{"compound": "ZrGaSn₂ intermetallic", "space_group": "I4/mmm", "method": "PET-OMAD-S (machine-learned potential)", "volume [Å³ per atom]": 20.8}
{"compound": "Ni4B", "space_group": "R-3m", "method": "PBEsol+SOC", "net magnetic moment [μB per atom]": 0.12}
{"compound": "lithium aluminum boride LiAl₂B₆", "space_group": "P6/mmm", "method": "r²SCAN", "density of states within about 0.2 eV of the Fermi level [states/eV per atom]": 0.155}
{"compound": "titanium tantalum nickel silicide TiTaNiSi₅", "space_group": "P4/mmm", "method": "GGA-PBEsol", "remark": "without LO-TO splitting", "highest zone-center phonon frequency [cm⁻¹]": 361}
{"compound": "lithium sodium bismuth telluride LiNaBi₂Te₄", "space_group": "P2/m", "method": "r²SCAN", "volume [Å³ per atom]": 31.5}
{"compound": "hafnium copper fluoride HfCuF₆", "space_group": "P3̄", "method": "optB88-vdW", "largest spin moment on one atom [μB]": 0.857}
{"compound": "Li₂ZnSiS₄", "space_group": "I4̄", "method": "GGA-PBEsol", "bulk modulus [GPa]": 48}
{"compound": "magnesium zinc fluoride MgZn₂F₆", "space_group": "P3̄1m", "method": "HSE", "calculated smallest direct gap [eV]": 7.327}
{"compound": "MnCu4Hg5", "space_group": "P4/mmm", "system": "+2.4% biaxial strain in the (001) plane", "method": "vdW-DF2", "density of states within about 0.2 eV of the Fermi level [states/eV per atom]": 0.376, "spin polarisation near the Fermi level [%]": -30.17, "largest spin moment on one atom [μB]": 3.890}
{"compound": "Na₅HF₄", "space_group": "C2/m", "system": "biaxially strained by -0.5% in the (010) plane", "method": "HSE", "calculated smallest direct gap [eV]": 6.787, "energy relative to the unstrained cell [meV/atom]": 0.267, "mean in-plane stress, positive in tension [GPa]": -0.454}
{"compound": "CuAu-ordered CuInS₂", "space_group": "P4̄m2", "system": "+1% [110] uniaxial strain, lateral dimensions fixed", "experiment": "unstrained CuInS2 (chalcopyrite, I-42d): refractive index 2.6", "method": "GGA-PBEsol", "reflectance at 589 nm [%]": 26.01, "refractive index at 589 nm": 2.818, "extinction coefficient at 589 nm": 0.810, "refractive index at 193 nm": 1.839, "extinction coefficient at 193 nm": 1.734}
{"compound": "SrAg₄Zn intermetallic", "space_group": "P6̄m2", "method": "r2SCAN+SOC", "volume [Å³ per atom]": 21.1}